Simulation summary

## FrLi₂AgS₂ (space group C2/m, #12)
PBE0 results
computed band-gap energy: 4.1 eV

## MgAu3Cu (space group C2/c), neutral Cu-on-Mg antisite, 30-atom cell, from the pure elements
r2SCAN results
formation energy E_f: 1.3 eV